At the PET-OMAD-S (machine-learned potential) level, the (112̄0) ordered Sc₀.₅Al₀.₅N surface (P3m1) (t_film = 10.0 Å) shows a surface energy per unit area of 1.49 J/m^2. According to Stillinger-Weber (force field), the (112̄0) ordered CdS₀.₅Se₀.₅ surface (P3m1) (t_film = 10.5 Å) has a surface energy per unit area of 0.84 J/m^2. At the LDA level, the (010) surface of In2GaP3 (Imm2) (12.1 Å film) shows a surface energy per unit area of 0.83 J/m^2. At the PBE level, the (112̄0) NiFe surface (R3̄m) (t_film = 7.6 Å) shows a surface energy per unit area of 2.20 J/m^2. According to r2SCAN, the (112̄0) Zr₄C₃N surface (R3̄m) (t_film = 8.3 Å) (remark: doubtful: it includes the strain energy of another functional's geometry) has a surface energy per unit area of 3.33 J/m^2. According to PBE, the (11-20) surface of GaAlNAs (R3m) (7.1 Å film) has a surface energy per unit area of 0.07 J/m^2. At the SevenNet-0 (machine-learned potential) level, the (0 1 0) PtCuAl surface (Ima2) (t_film = 6.5 Å) shows a surface energy per unit area of 1.08 J/m^2. According to PBE, the (0 0 1) ScLuO₃ surface (C2/m) (t_film = 5.9 Å) has a surface energy per unit area of 0.89 J/m^2. At the r2SCAN+D3(BJ) level, the (1 1 0) cubic cadmium fluoride surface (t_film = 21.0 Å) shows a surface energy per unit area of 0.82 J/m^2. At the LDA level, the (001) surface of TiO2(B) (C2/m) (19.0 Å film) shows a surface energy per unit area of 0.85 J/m^2. As measured, TiO2 (rutile, P42/mnm) has a mean surface energy of 2.2 J/m² (anhydrous surface). According to PBE, the (001) surface of NaMgAs (P4/nmm) (7.2 Å film) has a surface energy per unit area of 0.26 J/m^2. At the optB88-vdW level, the (112̄0) ordered ZnS₀.₈Se₀.₂ surface (R3m) (t_film = 5.7 Å) (remark: doubtful: it includes the strain energy of another functional's geometry) shows a surface energy per unit area of 0.60 J/m^2.